First-principles data

r²SCAN molecular dynamics run on initially bare amorphous InGaZnO4, then modified (added HF: 1.7 per nm²), recoil ejection of F from the surface, kick along the outward normal to the F atom, which has 1 F-Ga bond to the surface and lies 0.36 Å below the highest atom, 1.16 nm² cell at 0 K (remark: not checked against measurements; a learned potential made the glass; from the kinematics of one elastic head-on hit from behind, so not a sputtering threshold) finished: minimum He ion energy to give the threshold recoil = 11.0 eV, minimum Ne ion energy to give the threshold recoil = 6.34 eV, minimum Ar ion energy to give the threshold recoil = 7.25 eV, minimum Kr ion energy to give the threshold recoil = 10.5 eV, minimum Xe ion energy to give the threshold recoil = 14.3 eV, minimum electron energy to give the threshold recoil = 52.1 keV
r²SCAN+rVV10 run on SiO2(101) (α-cristobalite, 4.9 single silanols/nm²), band of the Mo-O stretch of O bonded to Mo and Si (mixed with the Si-O stretch of O bonded to Mo and Si; one mode per cell) at the reacting site before the step O-MoCl4* + AlMe3 → O-MoMeCl3* + AlMe2Cl (earlier: MoCl5 binds at O-H and loses Cl as HCl), 1.6 nm² supercell (remark: such values missed their lab check in r2SCAN+rVV10) finished: harmonic wavenumber = 954 cm-1
RPBE//rev-vdW-DF2 run on the reaction Ir(EtCp)(cod)* → Ir(cyclo[C(CHCH3)CHCHCHCH])(cod)* + H* on Ir(111) precovered with 5.6 CO per nm², 1.61 nm² cell, cod: 1,5-cyclooctadiene (remark: the barrier may be too high, as the path starts above the reactants' lowest state; only an estimate, as no saddle converged) finished: energy of the transition state less that on the clean surface, both relative to the gas = 0.62 eV
r2SCAN meta-GGA run on N on O's site with added H near the interface of amorphous Al2O3 on amorphous In3GaZn2O8, 6.9 Å into the amorphous In3GaZn2O8 from interface 1 (remark: one site in one model; shallow levels aren't counted; includes a wider rearrangement of the stack; a more oxidized form may be more stable; its depth differs with its charge) finished: stable charge with the Fermi level at the VBM of amorphous In3GaZn2O8 = 6 e, stable charge with the Fermi level at the CBM of amorphous In3GaZn2O8 = 0.00 e
HSE06 on r²SCAN geometries run on amorphous In-Zn-O with In:Zn = 1:5, O atom (bonded to 4 Zn; 3.87 Å from the defect) at interstitial H (charge -1; as a hydroxyl; nearest metals Zn at 2.3 Å, Zn at 2.3 Å, Zn at 2.5 Å, Zn at 2.5 Å and In at 2.6 Å) (remark: such values missed their lab check; a learned potential made the glass; it may ionize in a larger cell; metals trap two of the electrons, and in HSE06 such forms are almost never as stable as charge +1) finished: quadrupole coupling C_Q of ¹⁷O = -2.02 MHz
RPBE run on single B adatom on the Mo(211) surface (remark: the same calculation in r2SCAN+rVV10 missed its lab check on barriers) finished: hopping diffusion barrier in the easiest direction = 0.798 eV
RPBE run on Re cluster with 6 atoms on Pt(111), not reacted with the substrate (remark: the same calculation in r2SCAN+rVV10 missed its lab check) finished: energy of the heaped or upright form less the flat-lying form = 0.23 eV
r²SCAN with HSE06 band edges run on ordered Ga0.125Al0.875N (space group Cm, #8), carbon substituting for aluminum (C_{Al}), ordered alloy, 4b site with 4 N nearest neighbors at an average distance of 1.89 Å, under the growth conditions most favorable for the defect, Δμ_C = 0 eV and Δμ_Al = -2.23 eV relative to the elemental phases (remark: not checked against measurements) finished: formation energy with Fermi level at valence band top (charge -2) = 14.95 eV
HSE06-D3//r²SCAN+rVV10 run on MoCl5 adsorbed on hydroxylated monoclinic HfO2(001) with 7.6 × 10¹⁴ bridging OH per cm², coverage 0.95 per nm², reacted: split into MoCl4 (on Hf and O) and Cl (on Hf), 1 Mo-Cl bond opened (remark: not checked against measurements; other products may be lower) finished: reactive adsorption energy from the gas (negative if exothermic) = -2.78 eV
PBEsol ΔSCF on r²SCAN geometries run on monoclinic ZrO2 (space group P21/c), Ca on Zr's site next to a vacancy of O, charge -2, on the O site with 3 Zr at 2.05 to 2.16 Å, atom: O with 2 Zr at 1.96 to 2.07 Å and 1 Ca at 2.20 Å, 2.2 Å from the defect (remark: such values missed their lab check) finished: core-level O 1s binding-energy shift (relative to the same site in the perfect crystal) = -0.74 eV, core-level O 1s binding-energy shift (relative to the mean over O's sites in the perfect crystal) = -0.96 eV
DD-PBE0 on HSE06 geometries run on wurtzite AlN (space group P63mc), Mg on Al's site next to interstitial H, charge -1, spin 1/2, about Cs symmetry, nucleus: H with 3 Al at 1.97 to 2.06 Å and 3 N at 2.07 to 2.14 Å, part of the defect and with the most spin (remark: this charge is never the stable one) finished: isotropic ¹H hyperfine coupling a = 1110 MHz, axial ¹H hyperfine coupling b (A∥ = a + 2b) = 1.40 MHz, net spin on the atom (in its Voronoi cell) = 0.527 electrons
r²SCAN molecular dynamics run on clean Al(110) + 6.7 O/nm², recoil ejection of Al from the surface, θ = 0° kick along the outward normal to Al, 8.683 eV, anchored by 7 Al-Al and 4 Al-O bonds, 1.75 Å below the highest atom, 0.90 nm² cell, 0 K, single trajectory finished: gain in potential energy (at 67.09 fs) = 6.03 eV, gain in potential energy (at 84.18 fs) = 6.47 eV, gain in potential energy (at 99.18 fs) = 6.84 eV
PW6B95-D3(BJ)//ωB97X-D3(BJ) run on entrance-channel complex of the gas-phase RuO(CH3)2F2 + Al(CH3)3 → RuO(CH3)3F + Al(CH3)2F exchange reaction, in the singlet electronic state (remark: not checked against measurements) finished: enthalpy at 298 K relative to the separated reactants = -56.6 kJ/mol
PBEsol + Landauer transport run on Co solute at the fcc Cu Σ3 (112)[1-10] STGB, substituted for Cu, areal solute concentration 1.6 atoms/nm² (remark: the same calculation in r2SCAN missed its lab check on pure metals' clean boundaries; the solute hardly binds there; the solute's site lies off the boundary plane; the functionals differ widely on the added resistance; what a magnetic solute adds depends strongly on the functional; may not be converged) finished: specific resistance added to the clean boundary's = 0.134 fΩ m², specific resistance = 0.238 fΩ m², mean electron reflection probability = 21.1 %, Landauer conductance per area = 0.8891 ×10¹⁵ S/m²
r²SCAN+rVV10//rev-vdW-DF2 run on PF adsorbed on Al/Ru-terminated RuAl(110) (remark: the same calculation in rev-vdW-DF2 missed its lab check; the slab's lower magnetic state isn't used) finished: formation energy (against HF(g), PH3(g) and H2(g)) = -2.53 eV
LAK on r²SCAN geometries run on amorphous Ga-Zn-O with Ga:Zn = 5:1, O atom (bonded to 2 Ga and 1 Zn at 1.83 to 2.03 Å), undefected host, quenched structure no. 3 (remark: such values missed their lab check; a learned potential made the glass) finished: quadrupole coupling C_Q of ¹⁷O = 5.32 MHz
r²SCAN+rVV10 run on fluorine-passivated β-Ga2O3(010) with 11.6 fluorine atoms per nm², ligand transfer F* + TiCl4 → Cl* + TiFCl3, which hands Cl to a top Ga atom (originally bonded to 3 F and 2 O; already with 2 Cl in place of as many F), surface unit cell of 1.37 nm² (remark: not checked against measurements; the ligand ends on another atom; the surface is metastable, as it has a lower form) finished: reaction energy (from the most strongly bound state found to the separated products) = 1.38 eV
rev-vdW-DF2//r²SCAN+rVV10 run on Ge(111) with a full H monolayer, one per outermost Ge, plus 2.4 adsorbed O per nm², removal of one surface atom as GeO(g), surface unit cell of 1.25 nm² (remark: not checked against measurements; an upper bound) finished: removal energy (at the easiest site found, with any ligands taken from the surface) = 3.35 eV
RPBE-D3//r²SCAN+rVV10 run on CoCp(CO)2 adsorbed on Si(111), with one CH3 on each top Si atom, coverage 0.87 × 10¹⁴ cm⁻², molecular state (remark: not checked against measurements) finished: adsorption energy (negative if bound) = -0.39 eV
PBEsol ΔSCF on r²SCAN+rVV10 geometries run on pristine (0001) facet of β-phase Si3N4, C atom (bonded to 2 H and C, and to Si of the surface) of intact adsorbed C2H4, θ = 0.67 nm⁻² (remark: its lab check passed, but had no case like this; the surface is metastable, as it has a lower form) finished: core-level C 1s binding energy (from the vacuum level of the adsorbate-free surface, calibrated to one measured line) = 289.50 eV
DD-PBE0 on HSE06 geometries run on 4H-SiC (space group P63mc, #186), oxygen substituting for carbon complexed with titanium substituting for silicon (O_{C}–Ti_{Si}), 4H polytype, charge -1, spin 1/2, on the hexagonal site of C and the quasi-cubic site of Si, about Cs symmetry, nucleus: Si with 4 C at 1.85 to 1.89 Å, 2.93 Å from the atom with the most spin, mean of 2 alike finished: net spin on the atom (in its Voronoi cell) = 0.015 electrons
r2SCAN meta-GGA run on Ru (space group P63/mmc, #194), interstitial H paired with W substituting for Ru, 3.57 Å pair in a 96-site cell, 2 host atoms common to both first shells, H–Ru coordination number 6 finished: shortest H-Ru distance = 1.93 Å
optB88-vdW//rev-vdW-DF2 run on the reaction Al(C2H5)3* → Al(C2H5)2* + C2H5* on Al/Ni-terminated NiAl(110) precovered with 1.2 iPr-amd per nm², 1.64 nm² cell, iPr-amd: N,N'-diisopropylacetamidinate (remark: the same calculation in rev-vdW-DF2 missed its lab check on clean surfaces' barriers; the layer rearranges into a higher form than its reference, and a lower one may exist; an earlier saddle may be higher) finished: activation barrier from the adsorbed reactant = 0.47 eV
DFT (PBEsol) run on diffusion of the pair of substitutional Zr and a vacancy on Al sites in bulk L12 Al3Sc (remark: not checked against measurements) finished: migration barrier = 1.06 eV